First-principles data

| formula | space group | system | method | result |
|---|---|---|---|---|
| AgBC$_{4}$N$_{4}$ | No. 215 | -1% [001] uniaxial strain | LDA | elastic strain energy 0.050 meV atom⁻¹; uniaxial normal stress (compression negative) -0.089 GPa |
| V$_{9}$Ti$_{2}$Re | No. 65 | ε$_{biax}$ = +2% in the (010) plane | PET-OMat-S (machine-learned potential) | elastic strain energy 4.339 meV atom⁻¹; average in-plane normal stress (+ tensile, − compressive) 2.330 GPa |
| α-PbO2-type GeO$_{2}$ | No. 60 | ε$_{biax}$ = +0.75% in the (001) plane | LAK | elastic strain energy 1.035 meV atom⁻¹; average in-plane normal stress (+ tensile, − compressive) 3.791 GPa |
| powellite (CaMoO$_{4}$) | - | +1% [001] uniaxial strain | r2SCAN | elastic strain energy 0.431 meV atom⁻¹; uniaxial normal stress (compression negative) 1.058 GPa |
| In$_{3}$GaP$_{3}$As | No. 38 | ε$_{biax}$ = +2% in the (001) plane | r2SCAN | elastic strain energy 5.933 meV atom⁻¹; average in-plane normal stress (+ tensile, − compressive) 1.862 GPa |
| 4H-ZnS | - | uniaxially strained by +2% along [11-20], zero transverse strain | PET-MAD-S 1.6 (machine-learned potential) | elastic strain energy 2.792 meV atom⁻¹; uniaxial normal stress (compression negative) 2.312 GPa |
| Tl3VSe4 | I-43m | +3% biaxial strain in the (111) plane | PET-OMAD-S (machine-learned potential) | elastic strain energy 1.874 meV atom⁻¹; average in-plane normal stress (+ tensile, − compressive) 0.535 GPa |
| AuPt2Zn | I-4m2 | -3% biaxial strain in the (001) plane | MACE-MPA-0 (machine-learned potential) | elastic strain energy 13.45 meV atom⁻¹; average in-plane normal stress (+ tensile, − compressive) -4.984 GPa |